Q: What does r²SCAN+rVV10 give for Au(001)/β-gallia-structured Ga₂O₃(010) (remark: this method failed a lab check: a work of adhesion's change between two substrates)?
A: The ideal work of separation (W_sep) is 1.27 J/m², the work of adhesion (limited to the metal's work of cohesion) is 1.27 J/m² and the angle of contact is 95 deg.

Task: estimate the r²SCAN with HSE06 band edges result for CoZn₁₃/Si(100) (remark: this method failed its lab check).
Answer: n-type Schottky barrier 0.58 eV and p-type Schottky barrier 0.54 eV

Task: estimate the HSE result for indium replacing silicon at the interface between WSi₂(110) and Si(111) (1.95×10¹⁴ atoms/cm²) (remark: an idealized interface; the same calculation in r2SCAN failed its lab check).
Answer: change in the conduction-band Schottky barrier with dopant segregation (doped − undoped) 0.20 eV

Q: What does r²SCAN with hybrid band edges give for amorphous CaHfO3 on 4H-SiC (remark: a learned potential made the glass; this method failed a lab check: barrier for electrons)?
A: The conduction-band offset (CaHfO₃ minus 4H-SiC) is 0.283 eV.

Q: What does r²SCAN+rVV10 give for a Ge₂Sb₂Te₅(0001) [P3̄m1]/Se(101̄0) [P3₁21] stack?
A: The separation work is 0.24 J/m², the minimum interfacial distance is 3.44 angstrom and the interface dipole barrier is -0.08 eV.

Task: estimate the r²SCAN with HSE06 band edges result for a-ZrO₂ covered by CaMn (remark: a learned potential made the glass; doubtful).
Answer: p-type Schottky barrier 4.389 eV

Q: What does r²SCAN+rVV10 give for an epitaxial SrTiO₃/Si(100) stack, with 6 added O atoms (remark: it rests on a soft mode; an idealized interface; not checked against measurements)?
A: The inverse areal capacitance of the interface with ions free to relax is 12.5 m²/F and the excess equivalent oxide thickness Δteq with ions relaxed in the field is 4.3 angstrom.

Task: estimate the r²SCAN+rVV10 result for C2/c LuNbO4(110) on P63/mmc Na3P(10-11).
Answer: separation work 1.28 J/m², minimum interfacial distance 2.17 angstrom and interface dipole barrier 0.38 eV

Task: estimate the r²SCAN+rVV10 result for a FeNi₃(110) [Pm3̄m]/Ta₂N(101̄0) [P3̄1m] stack.
Answer: separation work 4.20 J/m², minimum interfacial distance 1.90 angstrom and interfacial contact potential 0.19 eV

Task: estimate the r²SCAN+rVV10 with HSE06 band edges result for LaNbO₄(221̄) [C2/c] grown on Zn₃P₂(101) [P4₂/nmc].
Answer: valence-band offset (LaNbO₄ minus Zn₃P₂) -3.67 eV and conduction-band offset (LaNbO₄ minus Zn₃P₂) 0.42 eV

Q: What does r²SCAN+rVV10 with HSE06 band edges give for Rh(001)/SnO2-terminated BaSnO₃(001)?
A: The n-type Schottky barrier is 0.53 eV.

Task: estimate the r²SCAN+rVV10 result for a TiSi(001) [Pnma]/UN₂(111) [Fm3̄m] stack.
Answer: minimum interfacial distance 1.78 angstrom and interface dipole barrier -0.81 eV